Computed values

1. clean Cu(110) surface with adsorbed CH3CO2H, not dissociated, surface concentration 0.93E14 cm-2: rev-vdW-DF2 shortest O_ads–Cu_surf bond distance 2.03 angstrom